{"compound": "clean Si(001)-2×1, strained by +1.5% in its plane", "system": "neutral Te atom on Si's site, 2.44 nm² cell", "method": "r2SCAN+rVV10", "remark": "its electronic state is in doubt", "mean length of the Te atom's bonds to the host (in the third atomic layer (between the dimer rows)) [Å]": 2.69, "mean length of the Te atom's bonds to the host (in the third atomic layer (under a dimer row)) [Å]": 2.61, "mean length of the Te atom's bonds to the host (in the fourth atomic layer (between the dimer rows)) [Å]": 2.68}